{"compound": "amorphous In-Ga-Zn oxide (In:Ga:Zn = 2:3:1)", "system": "O atom (bonded to 1 In and 2 Ga at 1.83 to 2.24 Å), defect-free, quenched sample 4", "method": "HSE06 on r2SCAN geometries", "remark": "such values missed their lab check; a learned potential made the glass", "NQCC C_Q for ¹⁷O [MHz]": 5.27}
{"compound": "bare Ge(001) slab with the (2×1) reconstruction", "system": "band of the antisymmetric deformation of CH3 bonded to Si (2 modes per cell) at the reacting site after the step SiH3CH3(g) → SiH2CH3* + H* (at the two atoms of one dimer (bare Ge and bare Ge)), 2.6 nm² surface cell", "method": "GGA-PBEsol", "remark": "not checked against measurements; the product may have lower forms; rough, from few k-points", "infrared intensity per cell, sum of the two in-plane polarizations [km/mol]": 40}
{"compound": "interstitially incorporated In in amorphous Ru70Ta30", "system": "initial guess: largest voids, structure relaxed, mean across sites", "method": "RPBE on r2SCAN geometries", "remark": "not checked against measurements; a learned potential made the glass", "E_sol vs. bulk In [eV]": 0.72}
{"compound": "single Si atom adsorbed on monolayer 1T-HfSe2", "method": "HSE06//r2SCAN+rVV10", "remark": "the same calculation in r2SCAN+rVV10 missed its lab check on barriers; the program warned about an electronic state; may depend on the cell and k-mesh", "adatom migration barrier for hopping in the most favorable direction [eV]": 0.577}
{"compound": "monoclinic ZrO2", "system": "chlorine–strontium complex (Cl_O–Sr_Zr), charge -2, spin 1/2, on the O site with 3 Zr at a mean 2.09 Å, about C1 symmetry, nucleus: Cl with 2 Zr at 2.45 to 2.49 Å, 2 O at 2.60 to 2.68 Å and 1 Sr at 2.74 Å, part of the defect, 2.49 Å from the atom with the most spin", "method": "DD-PBE0 on HSE06 geometries", "remark": "the sign means little, as η is near 1", "CQ(³⁵Cl) [MHz]": -13.3}
{"compound": "Nb2N", "space_group": "#162", "system": "iridium diffusing by the vacancy mechanism, replacing niobium, with a niobium-site vacancy as its partner", "method": "RPBE on r2SCAN geometries", "remark": "not checked against measurements; activation energies built on it missed their lab check", "activation energy for migration within the (001) plane [eV]": 2.77, "upper bound on the migration barrier for three-dimensional diffusion [eV]": 2.89, "energy of the highest solute–vacancy exchange transition state above the lowest-energy solute–vacancy pair [eV]": 2.05}
{"compound": "HfZrO4", "space_group": "#7", "system": "aluminum–silicon complex (Al_Hf–Si_Hf), polar orthorhombic phase, Hf and Zr in alternate (001) planes, charge 0, spin 1/2, about C1 symmetry, nucleus: Al with 6 O at 1.83 to 2.08 Å, part of the defect, 1.83 Å from the atom with the most spin", "method": "DD-PBE0 on HSE06 geometries", "remark": "a lower, rearranged state exists; the isotropic part lacks core polarization", "²⁷Al Fermi contact coupling A_iso [MHz]": -28.8, "²⁷Al anisotropic hyperfine constant b (A∥ = a + 2b) [MHz]": 1.40}
{"compound": "silicon cluster Si(SiH3)F2-H: Si-H cleavage by aqueous F⁻ with NH4⁺", "system": "associative route in 1 M pre-associated etchant with 3 extra explicit solvent waters", "method": "PBE0-D3(BJ)/SMD//B3LYP-D4", "remark": "this method missed its lab check", "Gibbs energy change ΔG for forming the prereaction complex from the separated reactants at 25 °C [kJ/mol]": 31.7, "Gibbs energy of the first transition state relative to the separated reactants (Si-F forms and Si-O forms, 25 °C) [kJ/mol]": 62.6, "relative Gibbs energy of the intermediate adduct (25 °C, separated reactants taken as zero) [kJ/mol]": 22.6, "ΔG(TS2) vs. separated reactants (Si-H breaks, 3 H transfers, 25 °C) [kJ/mol]": 66.0, "G(product complex) − G(separated reactants) at 25 °C [kJ/mol]": -94.7}
{"compound": "C", "space_group": "Fd-3m", "system": "Ni on C's site, charge 0, spin 1, about C3v symmetry, nucleus: Ni with 4 C at 1.76 to 1.77 Å, part of the defect and with the most spin", "method": "DD-PBE0 on HSE06 geometries", "remark": "not checked against measurements", "⁶¹Ni quadrupole coupling constant [MHz]": 79.8}
{"compound": "amorphous InZnO_x (In/Zn = 5/1)", "system": "Zn atom (bonded to 4 O; 2.65 Å from the defect) at an O vacancy (charge 0; the missing O was bonded to 2 In and 2 Zn; nearest metals In at 1.6 Å, Zn at 1.9 Å, In at 2.2 Å, Zn at 2.7 Å and In at 3.8 Å)", "method": "HSE06 on r2SCAN geometries", "remark": "such values missed their lab check; a learned potential made the glass; it may ionize in a larger cell", "⁶⁷Zn C_Q [MHz]": 37.2}
{"compound": "beryllium-doped ZrO2 in the polar Pca2_1 phase, Be on 3.12% of cation sites with compensating V_O on 1.56% of O sites", "system": "-2% biaxial strain relative to the polar phase's (111) plane, lowest-energy orientation for this phase, one Zr31BeO63 SQS cell", "method": "r2SCAN+rVV10", "remark": "not checked against measurements", "ΔE vs. polar Pca21 film [meV per formula unit]": 0.0}
{"compound": "HfSiO4", "space_group": "#141", "system": "boron–nitrogen complex (B_Si–N_O), charge +3, spin 1/2, about C1 symmetry, nucleus: Hf with 8 O at 2.00 to 2.43 Å, 3.32 Å from the atom with the most spin", "method": "DD-PBE0 on HSE06 geometries", "Voronoi spin population of the atom [electrons]": 0.014}
{"compound": "m-HfO2(-111) surface with mixed hydroxylation, 2.3 bridging and 2.3 terminal OH per nm²", "system": "reaction O-H* + WF6 → O-WF5* + HF (first ligand exchange), 1.31 nm² supercell", "method": "ωB97M-V//r2SCAN+rVV10", "remark": "not checked against measurements; a surface atom is also pulled from its site; other bonds change too", "reaction energy after desorption of the gaseous product, relative to the separated reactants [eV]": -2.36}
{"compound": "c-BN", "system": "sulfur–vacancy complex (S_N–V_B), charge -1, spin 1/2, about C3v symmetry, nucleus: N with 4 B at 1.55 to 1.60 Å, 4.81 Å from the atom with the most spin, mean of 3 alike", "method": "HSE06", "¹⁴N isotropic hyperfine coupling constant [MHz]": 3.40, "dipolar hyperfine coupling T of ¹⁴N (A∥ = A_iso + 2T) [MHz]": 0.80, "e²Qq/h (¹⁴N) [MHz]": -0.25, "η": 0.03, "Voronoi spin population of the atom [electrons]": 0.013, "PAW-sphere s spin population of the atom [electrons]": 0.001}
{"compound": "initially bare (111) surface of Cu2O after replacing 7.3 O per nm² with 2 Cl each", "system": "reaction O(surface) + 2 HCl(g) → 2 Cl(surface) + H2O(g), 1.24 nm² supercell", "method": "rev-vdW-DF2//r2SCAN+rVV10", "remark": "not checked against measurements; a rebuilt layer, which a real surface needn't reach", "mean reaction energy between zero coverage and this coverage [eV]": -1.80, "avg. reaction energy, initial coverage 4.8 nm⁻², final coverage as stated [eV]": -1.10}
{"compound": "oxygen vacancy (V_O) close to the interface between amorphous ZrO2 and amorphous Al2O3", "system": "5.2 Å from interface 1 on the amorphous Al2O3 side", "method": "HSE06", "remark": "one site in one model; a nearby site is lower; a lower state of another sort isn't counted; a lower structure may be missing; this method missed its lab check", "ε(+2/0) − E_VBM, a-ZrO2 [eV]": 2.58}
{"compound": "clean rhodium (111) surface", "system": "ordered monolayer of the alcohol C12H26O (R-OH → RO* + ½ H2, R = dodecyl), areal density 4.02 nm⁻², 1-molecule supercell", "method": "BEEF-vdW on rev-vdW-DF2 geometries", "remark": "not checked against measurements", "per-molecule reaction energy ΔEr (from the uncoated surface and gaseous reactant, ΔEr < 0 favorable) [eV]": -0.71, "Φ_bare [eV]": 5.36}
{"compound": "clean AlN(11-20)", "system": "reaction SiH2Cl2(g) → SiH2Cl* + Cl* (dissociative adsorption; SiH2Cl goes to the N atom and Cl to the Al atom) at two bonded surface atoms (bare Al and bare N), 1.07 nm² cell", "method": "r2SCAN+rVV10", "remark": "its k-points omit Γ, so the gap may be too wide", "energy of the slab's highest occupied state with respect to vacuum prior to reaction [eV]": -6.06, "slab LUMO energy relative to vacuum before the reaction step [eV]": -2.03}
{"compound": "gaseous TeH(NEt2)⁻", "system": "doublet, in loosely held pieces, anion of: (diethylamido)hydridotellurium", "method": "ωB97X-D3(BJ)", "stockholder (Hirshfeld) charge on Te [e]": -0.76, "Hirshfeld spin on Te": 0.02}
{"compound": "hydroxylated (101) face of α-cristobalite SiO2 with 4.9 OH nm⁻² present as single silanols", "system": "band of the bend of OH bonded to Si (mixed with the Si-O stretch of OH bonded to Si; motion of the slab's own bonds; the 3rd highest in wavenumber of 3 such; 2 modes per cell) at the reacting site before the step Hf-O-H* + ZrCl4 → Hf-O-ZrCl3* + HCl (earlier: HfCl4 binds at O-H and loses Cl as HCl, then H2O replaces the grafted group's Cl with OH, releasing HCl (three times)), 1.6 nm² surface cell", "method": "r2SCAN+rVV10", "remark": "such values missed their lab check in r2SCAN+rVV10", "harmonic frequency ω of the band's lowest-frequency mode [cm-1]": 876, "maximum harmonic wavenumber among the band's modes [cm-1]": 903, "harmonic wavenumber ν̃ probed by a surface-normal electric field [cm-1]": 903, "IR frequency in the harmonic approximation, with the E-field along the surface [cm-1]": 879}
{"compound": "the gas-phase ligand exchange HfH3I + BH3 → HfH4 + BH2I", "method": "CCSD(T)//ωB97X-D3(BJ)", "remark": "not checked against measurements", "enthalpy of reaction at 298 K [kJ/mol]": 134.0}
{"compound": "WO3", "space_group": "#14", "system": "erbium at the tungsten position", "method": "r²SCAN", "number of unpaired spins in the +1 charge state (4f electrons not counted)": 0.0, "number of unpaired spins in the 0 charge state (4f electrons not counted)": 1, "number of unpaired spins in the -1 charge state (4f electrons not counted)": 0.0, "number of unpaired spins in the -3 charge state (4f electrons not counted)": 0.0}
{"compound": "amorphous multicomponent oxide with In, Ga and Zn cations in a mole ratio of 3:2:1", "system": "O atom (bonded to 2 Ga and 1 Zn; 3.01 Å from the defect) at an O vacancy (charge +2; the missing O was bonded to 1 In, 1 Ga and 2 Zn; nearest metals In at 2.2 Å, Zn at 2.3 Å, Ga at 2.5 Å, Zn at 2.6 Å and In at 3.6 Å)", "method": "LAK on r2SCAN geometries", "remark": "such values missed their lab check; a learned potential made the glass; includes a lasting rearrangement of the glass", "NQCC C_Q for ¹⁷O [MHz]": 5.71}
{"compound": "a 5-layer stack of H-MoTe2 in AbA CaC BcB CaC AbA stacking", "system": "sites lettered from the bottom, anions in capitals", "method": "rev-vdW-DF2", "remark": "not checked against measurements", "E_VBM − E_vac (top side) [eV]": -5.056, "vacuum-aligned CBM (top-side vacuum reference) [eV]": -4.241}